compound, symmetry, case, functional, remark, result
ZrMn2P2, I4/mmm, -, DFT (r2SCAN), -, DOS near E_F (about ±0.2 eV) 0.738 states/eV per atom
Ni5ZrSc4(1 0 1), P4/mmm, film 9.2 angstroms in thickness, HSE12s, -, DOS near E_F (about ±0.2 eV) 0.560 states/eV per atom
Cu8Ti(1 0 0), I4/mmm, film 7.7 angstroms in thickness, HSEsol, -, DOS near E_F (about ±0.2 eV) 0.441 states/eV per atom
TiRuRhIn, F-43m, "(110) surface, 6.6 Å film", N12, -, DOS near E_F (about ±0.2 eV) 0.712 states/eV per atom
Al2Zn2Ce, I4/mmm, -, v2-sregTM, -, DOS near E_F (about ±0.2 eV) 1.223 states/eV per atom; spin polarisation in the vicinity of the Fermi level 74.81 %; maximum atom-resolved spin moment 0.768 μ_B
Pd2Ti(0 0 1), I4/mmm, film 17.2 angstroms in thickness, HISS, -, DOS near E_F (about ±0.2 eV) 0.601 states/eV per atom
Co2AuCu3Sn6, P312, "(11-20) surface, 7.0 Å film", AM05, -, DOS near E_F (about ±0.2 eV) 0.525 states/eV per atom
PtRhLa2P2(11-20), P-6m2, film 4.1 angstroms in thickness, hybrid DFT (HSE06), -, DOS near E_F (about ±0.2 eV) 0.439 states/eV per atom
AgPdSc(1 1 0), I4mm, film 9.7 angstroms in thickness, DFT (r2SCAN), doubtful, DOS near E_F (about ±0.2 eV) 0.539 states/eV per atom
Ni2CoMo2Si4(11-20), P-3m1, film 7.5 angstroms in thickness, optPBE-vdW, -, DOS near E_F (about ±0.2 eV) 0.960 states/eV per atom
PtPdSi4, R-3m, "(11-20) surface, 4.1 Å film", DFT-PBEsol, -, DOS near E_F (about ±0.2 eV) 0.377 states/eV per atom
InZn2La, -, "(001) surface slab, slab thickness of about 8 Å, indexed in the ordered cell, In atoms nearest the surface replaced with Al", BEEF-vdW, -, DOS near E_F (about ±0.2 eV) 0.681 states/eV per atom